Simulation summary

| Formula | Space group | System | Theory | Remark | γ<sub>surf</sub> [J m⁻²] |
|---|---|---|---|---|---|
| rhombohedral Fe<sub>2</sub>NiPt | R-3m, no. 166 | (11-20) facet, 6.5 Å film | MACE-MPA-0 (machine-learned potential) | - | 2.0 |
| monoclinic AlLa<sub>2</sub>Si | P2<sub>1</sub>/m, no. 11 | (100) facet, 11.7 Å film | WC | doubtful: it includes the strain energy of another functional's geometry | 1.1 |
| hexagonal CrV<sub>5</sub> | P6<sub>3</sub>/mmc, no. 194 | (10-10) facet, 4.3 Å film | HSE06 | doubtful: it includes the strain energy of another functional's geometry | 2.8 |
| tetragonal LaNiRhSi<sub>2</sub> | P4/nmm, no. 129 | (100) facet, 8.2 Å film | MACE-MPA-0 (machine-learned potential) | - | 1.3 |
| monoclinic IrTe<sub>5</sub> | C2/m, no. 12 | (010) facet, 8.1 Å film | MS1 | doubtful: it includes the strain energy of another functional's geometry | 0.6 |
| orthorhombic Mg<sub>5</sub>Sb | Cmmm, no. 65 | (100) facet, 11.1 Å film | r2SCAN | - | 0.6 |
| orthorhombic F<sub>7</sub>RbTl<sub>2</sub> | Cmmm, no. 65 | (100) facet, 6.9 Å film | r2SCAN | - | 0.3 |
| Ti2PdN | R-3m | (11-20) surface, 7.3 Å film | MACE-MPA-0 (machine-learned potential) | - | 1.9 |
| tetragonal Al<sub>5</sub>Mn<sub>2</sub>Sc | I4/mmm, no. 139 | (100) facet, 3.9 Å film | PBEsol | - | 1.9 |
| tetragonal In<sub>2</sub>MgSr<sub>3</sub> | P4/mmm, no. 123 | (110) facet, 5.7 Å film | r2SCAN | - | 0.6 |
| tetragonal AlPb<sub>2</sub>Zr<sub>5</sub> | I4/mcm, no. 140 | (101) facet, 7.4 Å film | r2SCAN | - | 1.6 |
| orthorhombic Bi<sub>2</sub>CaNbO<sub>8</sub> | Cmmm, no. 65 | (010) facet, 3.6 Å film | HSE12 | doubtful: it includes the strain energy of another functional's geometry | 1.1 |